## rock salt AlN with Ca on 8.33% of the cation sites and Ta on 4.17% of the cation sites, stress-free, one quasi-random Al42Ca4Ta2N48 cell
r²SCAN+rVV10 results
remark: not checked against measurements
a-axis lattice constant: 4.139 angstrom

## Si(100)-2×1 saturated with one NH2 and one H per dimer (NH2 groups aligned on one side of the row), band of the antisymmetric N-H stretch of NH2 bonded to Si (3 modes per cell) at the reacting site before the step N-H* + SiMe3(NMe2) → N-SiMe3* + HNMe2, supercell cross-section 1.2 nm²
rev-vdW-DF2 results
mean harmonic wavenumber weighted by IR intensity: 3456 cm-1